Formula; Space group; Functional; Maximum absolute local magnetic moment on Mn (atomic-sphere integration) [Bohr magnetons]
Mn4Si5O15; P-1; HSE06; 4.20